PET-OMAD-S (machine-learned potential) gives AlTi4Ge (I422) an elastic tensor component C44 of 77.43 GPa, a polycrystalline Poisson's ratio ν (Hill average) of 0.273, a longitudinal sound velocity v_l (polycrystalline) of 6.181 km s⁻¹, an isotropic aggregate V_S of 3.455 km s⁻¹ and a Debye temperature from elastic wave velocities of 453.7 K.
HSE06 predicts that Fr2Na3I2Br3 (C2/m) has a computed min. direct gap of 4.552 eV.